formula; space group; system; method; remark; surface energy [J/m²]
Sr3Au2; R-3; (11-20) surface; r²SCAN; -; 0.5
Ti4AlBN2; P63/mmc; (10-12) surface; r²SCAN; -; 2.1
SrLa2WO7; P21/c; (110) surface; r²SCAN; -; 1.0
rhombohedral CdAlSbS (01-15); R3m; -; r²SCAN; may be polar; 0.7
orthorhombic NiRh2 (011); Immm; -; r²SCAN; -; 2.4
monoclinic Er2Te4O11 (001); C2/c; -; r²SCAN; -; 0.3
monoclinic CsTlMnCl4 (11-1); P21/m; -; r2SCAN+U+rVV10; -; 0.2
trigonal Fe3Co4Ge2 (01-13); P-3m1; -; r²SCAN; -; 2.0